First-principles data

We ran PBE on the (110) surface of Heusler FeCo2Ge (Fm-3m) (6.1 Å film) and found that its largest spin moment on one atom is 2.910 μB.
When orthorhombic Li8SiGeO8 (Amm2) is calculated with LDA, the volume is 9 Å³ per atom.
We ran PBE+D3(BJ) on Te replacing As (Te_As) (site 4 of 5) in monoclinic Ga3Al2As5 (Cm) (1 in 15) (remark: doubtful: it includes the strain energy of another functional's geometry) and found that its substitution energy is 1.0 eV.
We ran TPSS on tetragonal Ta8BC3 (P422) (remark: doubtful: it includes the strain energy of another functional's geometry) and found that its formation energy is -0.3 eV per atom.
We ran PBE on neutral Pt on the Mn site (Pt_Mn) in Cu3Au-type MnPt3 (32-atom cell) and found that its mean outward shift of the defect site's first shell of neighbours is 0.023 Å and its largest shift of a host atom is 0.023 Å.
We ran PBEsol on zinc-blende aluminium phosphide (110) (11.7 Å film) (remark: doubtful: it includes the strain energy of another functional's geometry) and found that its surface energy is 1.0 J/m².
We ran PBEsol on CeAgSb2 (P4/nmm) (remark: doubtful) and found that its density of states within about 0.2 eV of the Fermi level is 1.348 states/eV per atom and its spin polarisation near the Fermi level is 78.04 %.
We ran PBEsol on cubic silicon disulfide (001) (Pa-3) (11.4 Å film) (remark: doubtful: the cells may differ in a second way, such as a distortion that only some of them made, so their differences needn't come from the stated change) and found that its surface energy is -1.0 J/m².
When a (110)-oriented film of zinc(II) oxide (about 9 Å thick, with Mg for the outermost Zn) is calculated with HSEsol, the calculated band gap is 2.3 eV.
When monoclinic TiNbO4 (Pc) is calculated with PBE, the density of states within about 0.4 eV of the Fermi level is 0.517 states/eV per atom.
We ran r²SCAN on Ga replacing Si (Ga_Si) in cubic Si4C3Ge (P-43m) (1 in 32) and found that its lattice constant a is 4.666 Å, its mean distance from the doped site to its 4 nearest neighbours is 2.145 Å and its change in volume per atom is 0.333 %.
We ran PBEsol on Si substituting for As in ThCr2Si2-type BaRh2As2 (I4/mmm) (1 in 10) and found that its substitution energy is -0.1 eV.